First-principles data

B2 cadmium oxide (310) surface by r²SCAN => work function 4.92 eV
Zr₅Si₃ (411) surface (I4/mcm) by r²SCAN => work function 3.69 eV
Ta₇W₅ (112) surface (P4/mmm) by r²SCAN => work function 4.41 eV
Zr₄Zn₂O (203̄) surface (C2/m) by PBEsol => work function 3.66 eV
RaY₂O₂ (001) surface (I4/mmm) by r2SCAN+rVV10 => work function 2.23 eV
Zr₂Zn (105) surface (I4/mmm) by r²SCAN => work function 3.78 eV
Mg₂ZrIn₃ (102) surface (P4/mmm) by r²SCAN => work function 3.93 eV
Y4Pd3Ga16 (P4/mmm), (113) surface by PBEsol => work function 4.07 eV
InV₂Cl₆ (0001) surface (P3̄1m) by r²SCAN => work function 4.89 eV
BaAg₃Cd₂ (202̄1) surface (P6/mmm) by r²SCAN => work function 3.17 eV
β-manganese monoboride (102) surface by r²SCAN => work function 4.60 eV
Ta₂Cr₂C₃ (101̄4) surface (R3̄m), spin-unpolarized by PBEsol => work function 3.58 eV